| crystal | system | method | remark | log10 of the uptake rate on Mo(110) over that on TiO2 (250 °C) |
|---|---|---|---|---|
| bare Mo(110) versus amorphous TiO2 with 4.1 OH per nm² | initial uptake of MoCl5 after the inhibitor butylphosphonic acid (100 Pa; a layer with a one-molecule gap in each cell wherever it stays), precursor at 10 Pa | transition-state theory on r2SCAN+rVV10 (no better than guessing on published processes) | this method missed its lab check on sticking probabilities; first steps on ideal surfaces, not a film's selectivity; one patch of a glass that a learned potential made; this approach missed its lab check on selectivity | 0.6 |